Calculated properties

Task: estimate the r2SCAN + SOC result for C18H19NO2 in P-1.
Answer: valence-band spin-splitting energy 0.00 meV, valence-band spin-splitting strength α_v 0.00 eV Å, SOC-induced conduction-band spin splitting 0.00 meV and coefficient α of the linear-in-k spin splitting in the conduction band 0.00 eV Å

Task: estimate the r2SCAN + SOC result for K5AsS4F2 in Amm2.
Answer: valence-band spin-splitting energy 0.00 meV and SOC-induced conduction-band spin splitting 0.00 meV

Q: What does r2SCAN + SOC give for Cd7P10 in Fdd2?
A: The valence-band spin-splitting energy is 0.00 meV and the SOC-induced conduction-band spin splitting is 6 meV.

Task: estimate the r2SCAN + SOC result for Zn3Sr2As2O2 in I4/mmm.
Answer: valence-band spin-splitting energy 0.00 meV, valence-band spin-splitting strength α_v 0.00 eV Å, SOC-induced conduction-band spin splitting 0.00 meV and coefficient α of the linear-in-k spin splitting in the conduction band 0.00 eV Å

Q: What does r2SCAN + SOC give for CsP7 in Pbcm?
A: The valence-band spin-splitting energy is 0.00 meV, the valence-band spin-splitting strength α_v is 0.00 eV Å, the SOC-induced conduction-band spin splitting is 0.00 meV and the coefficient α of the linear-in-k spin splitting in the conduction band is 0.00 eV Å.

Task: estimate the r2SCAN + SOC result for Mo2InBi3O12 in C2/c.
Answer: valence-band spin-splitting energy 0.00 meV, valence-band spin-splitting strength α_v 0.00 eV Å, SOC-induced conduction-band spin splitting 0.00 meV and coefficient α of the linear-in-k spin splitting in the conduction band 0.00 eV Å

Task: estimate the r2SCAN + SOC result for Cs2AgAlSb2 in Ibam.
Answer: valence-band spin-splitting energy 0.00 meV, valence-band spin-splitting strength α_v 0.00 eV Å, SOC-induced conduction-band spin splitting 0.00 meV and coefficient α of the linear-in-k spin splitting in the conduction band 0.00 eV Å

Q: What does r2SCAN + SOC give for BaRb2H4 in I-42d?
A: The valence-band spin-splitting energy is 0.00 meV and the SOC-induced conduction-band spin splitting is 1 meV.

Task: estimate the r2SCAN + SOC result for C7H7BrSe in Pna21.
Answer: valence-band spin-splitting energy 1 meV and SOC-induced conduction-band spin splitting 0.00 meV

Q: What does r2SCAN + SOC give for NaBrCl3 in P1?
A: The valence-band spin-splitting energy is 18 meV, the SOC-induced conduction-band spin splitting is 13 meV and the coefficient α of the linear-in-k spin splitting in the conduction band is 0.08 eV Å.

Task: estimate the r2SCAN + SOC result for Rb2RaBr4 in I-42d.
Answer: valence-band spin-splitting energy 0.00 meV and SOC-induced conduction-band spin splitting 0.00 meV

Q: What does r2SCAN + SOC give for Ac2O3 in P-3m1?
A: The valence-band spin-splitting energy is 0.00 meV, the valence-band spin-splitting strength α_v is 0.00 eV Å, the SOC-induced conduction-band spin splitting is 0.00 meV and the coefficient α of the linear-in-k spin splitting in the conduction band is 0.00 eV Å.

Task: estimate the r2SCAN + SOC result for In2Zn2RbF7 in R32.
Answer: valence-band spin-splitting energy 0.00 meV and SOC-induced conduction-band spin splitting 0.00 meV

Q: What does r2SCAN + SOC give for Tl2Na2B10O17 in C2/c?
A: The valence-band spin-splitting energy is 0.00 meV, the valence-band spin-splitting strength α_v is 0.00 eV Å, the SOC-induced conduction-band spin splitting is 0.00 meV and the coefficient α of the linear-in-k spin splitting in the conduction band is 0.00 eV Å.

Q: What does r2SCAN + SOC give for PbRb4P2Se8 in Ibam?
A: The valence-band spin-splitting energy is 0.00 meV, the valence-band spin-splitting strength α_v is 0.00 eV Å, the SOC-induced conduction-band spin splitting is 0.00 meV and the coefficient α of the linear-in-k spin splitting in the conduction band is 0.00 eV Å.

Task: estimate the r2SCAN + SOC result for Th3PN3 in R-3.
Answer: valence-band spin-splitting energy 0.00 meV, valence-band spin-splitting strength α_v 0.00 eV Å, SOC-induced conduction-band spin splitting 0.00 meV and coefficient α of the linear-in-k spin splitting in the conduction band 0.00 eV Å

Task: estimate the r2SCAN + SOC result for C16H10AgF6N4O2Sb in P-1.
Answer: valence-band spin-splitting energy 0.00 meV, valence-band spin-splitting strength α_v 0.00 eV Å, SOC-induced conduction-band spin splitting 0.00 meV and coefficient α of the linear-in-k spin splitting in the conduction band 0.00 eV Å

Task: estimate the r2SCAN + SOC result for SnThCl6 in P-31c.
Answer: valence-band spin-splitting energy 0.00 meV, valence-band spin-splitting strength α_v 0.00 eV Å, SOC-induced conduction-band spin splitting 0.00 meV and coefficient α of the linear-in-k spin splitting in the conduction band 0.00 eV Å

Q: What does r2SCAN + SOC give for NaH5P2O8 in P21/c?
A: The valence-band spin-splitting energy is 0.00 meV, the valence-band spin-splitting strength α_v is 0.00 eV Å, the SOC-induced conduction-band spin splitting is 0.00 meV and the coefficient α of the linear-in-k spin splitting in the conduction band is 0.00 eV Å.

Q: What does r2SCAN + SOC give for InAg2RbBr6 in R3?
A: The valence-band spin-splitting energy is 36 meV and the SOC-induced conduction-band spin splitting is 0.00 meV.

Task: estimate the r2SCAN + SOC result for AgSb3S5 in C2/m.
Answer: valence-band spin-splitting energy 0.00 meV, valence-band spin-splitting strength α_v 0.00 eV Å, SOC-induced conduction-band spin splitting 0.00 meV and coefficient α of the linear-in-k spin splitting in the conduction band 0.00 eV Å

Q: What does r2SCAN + SOC give for Bi4SiSe7 in P-3m1?
A: The valence-band spin-splitting energy is 0.00 meV, the valence-band spin-splitting strength α_v is 0.00 eV Å, the SOC-induced conduction-band spin splitting is 0.00 meV and the coefficient α of the linear-in-k spin splitting in the conduction band is 0.00 eV Å.

Q: What does r2SCAN + SOC give for La2InRhO6 in P21/c?
A: The valence-band spin-splitting energy is 0.00 meV, the valence-band spin-splitting strength α_v is 0.00 eV Å, the SOC-induced conduction-band spin splitting is 0.00 meV and the coefficient α of the linear-in-k spin splitting in the conduction band is 0.00 eV Å.

Task: estimate the r2SCAN + SOC result for BeO2H2 in P41212.
Answer: valence-band spin-splitting energy 6 meV and SOC-induced conduction-band spin splitting 0.00 meV